Calculated properties

- H-terminated Si(111) (one H per top Si atom) with 0.9 HCl per nm² adsorbed, A = 1.15 nm² per surface cell: HSE06//r2SCAN+rVV10 (remark: a rebuilt layer, which a real surface needn't reach; r2SCAN+rVV10 missed its lab check on level shifts) valence band edge of the slab, referenced to the vacuum level -5.51 eV, vacuum-aligned CBM energy of the slab -3.74 eV
- aqueous conversion of [VO2(C4H4O6)(H2O)]⁻ (distorted trigonal bipyramidal, singlet, ligand bound by 1 alcohol O and 1 carboxyl O, protonated at alcohol O and carboxyl O) to [VO(C4H3O6)(OH)(H2O)]⁻ (octahedral, singlet, ligand bound by 1 alcohol O and 2 carboxyl O, protonated at alcohol O), balanced by liquid water; ligand, in any protonation state: L-tartrate: ωB97M-V/SMD//B3LYP-D4 with no outer waters (remark: not checked against measurements) ΔG°(25 °C) 12.4 kJ mol⁻¹
- aqueous reaction of NH3 with Si(NHSiH3)2(OH)–NHSiH3 (a molecular model of silicon nitride) to cleave the Si–N linkage, microsolvated by 3 extra waters, 1 mol/L etchant, associative route: ωB97M-V/C-PCM//B3LYP-D4 (remark: this method missed its lab check; in ωB97M-V/SMD it lies below a neighboring minimum, so is no barrier from that side) Gibbs energy at 25 °C of the second transition state, where the silicon–nitrogen bond breaks, referenced to infinitely separated reactants 94.5 kJ mol⁻¹
- orthorhombic Hf0.5Zr0.5O2 capacitor with TiN(111) electrodes, Ti atom (bonded to 6 N at 2.11 to 2.14 Å; 2.4 Å into the electrode from the electrode's outer plane that the polarization points towards) in a stack: r2SCAN ΔSCF (remark: atoms' shifts narrowly missed their lab check; one small model of the interface; the stack's own moments are left out) Ti 2p3/2 binding energy relative to the Fermi level, calibrated to one measured line 455.14 eV, relative Ti 2p binding energy (mean line inside the electrode set to zero) 0.02 eV
- non-crystalline InGaZnO4, O atom (bonded to 1 Ga and 2 Zn; 1.85 Å from the defect) at interstitial H (charge +1; as a hydroxyl; nearest metals Ga at 2.3 Å, Ga at 2.4 Å, Zn at 2.6 Å, Zn at 2.6 Å and Ga at 2.9 Å): DFT-r2SCAN (remark: not checked against measurements; a learned potential made the glass; without the cell's charged background, about 0.2 eV higher per unit of positive charge; with the core hole its sign may differ) initial-state O 1s core-level shift (CLS) from the mean O binding energy in the defect-free film -0.49 eV, initial-state O 1s core-level binding energy shift relative to the same atom in the defect-free structure 0.08 eV
- the gas-phase reaction InCl2(hmds) → InCl2 + hmds, hmds: bis(trimethylsilyl)amido: a collision-limit estimate on ωB97M-V//PBE0-D3(BJ) (remark: not checked against measurements) upper limit of log10 k∞ (k∞ in s⁻¹) at 200 °C -15.4, upper limit of log10 k∞ (k∞ in s⁻¹) at 300 °C -9.0, upper limit of log10 k∞ (k∞ in s⁻¹) at 400 °C -4.6
- gas-phase ligand exchange between MoOCl3 and Al(CH3)3 to form MoO(CH3)Cl2 and Al(CH3)2Cl: collision theory for hard spheres 5 Å across (remark: not checked against measurements; no saddle was found, and the real rate may be far lower) upper bound on log10(k∞/cm³ molecule⁻¹ s⁻¹) at 100 °C -9.5, upper bound on log10(k∞/cm³ molecule⁻¹ s⁻¹) at 200 °C -9.5, upper bound on log10(k∞/cm³ molecule⁻¹ s⁻¹) at 300 °C -9.4, upper bound on log10(k∞/cm³ molecule⁻¹ s⁻¹) at 400 °C -9.4
- the reaction NBN* → BN* + N* on Ir(211): rev-vdW-DF2 (remark: the barrier may be too low, as DFT didn't follow the whole path) transition-state B–N bond length for the bond being broken 2.09 Å, abs(ν_imag) at the TS, rigid slab 209 1/cm, net adsorbate charge at the transition state from Bader analysis -0.96 e, ZPE(TS) − ZPE(reactant state) -0.03 eV
- dissociation of adsorbed Ti(NH3)Cl3 into adsorbed Ti(NH3)Cl2 and Cl on the N/Ti-terminated TiN(100) surface: harmonic transition-state theory on RPBE//rev-vdW-DF2 (remark: a lower minimum than the products' lies just after the saddle) log10 of the reverse rate coefficient in s⁻¹ per surface site at 300 °C, for unit coverages of the reacting species 9.8
- Ru(0001), with a quarter layer of O in hcp hollows (2×2), MoF6 adsorbed, 1.01 nm² cell, gas at 10 Pa: transition-state theory on r2SCAN+rVV10 (remark: not checked against measurements) log10(θ) at adsorption-desorption equilibrium for the intact molecule, 250 °C, reactions ignored -1.1
- amorphous indium gallium zinc oxide with an atomic ratio of In:Ga:Zn = 4:1:1, In atom (bonded to 6 O; 3.66 Å from the defect) at an O vacancy holding one H (charge -1; as H on metal; the missing O was bonded to 3 In and 1 Zn; nearest metals Zn at 1.6 Å, In at 2.1 Å, In at 2.2 Å, In at 3.6 Å and In at 3.7 Å): HSE06 on r2SCAN geometries (remark: such values missed their lab check, which had only other elements; a learned potential made the glass; it may ionize in a larger cell; metals trap two of the electrons, and in HSE06 such forms are almost never as stable as charge +1; includes a lasting rearrangement of the glass; the sign means little, as η is near 1) C_Q (e²qQ/h) of ¹¹⁵In -147 MHz
- reactant complex of the gas-phase ligand exchange ScCp3 + Al(CH3)3 → Sc(CH3)Cp2 + Al(CH3)2Cp, spin singlet: ωB97M-V//ωB97X-D3(BJ) (remark: not checked against measurements) enthalpy relative to the separated reactants at 298 K -41.6 kJ mol⁻¹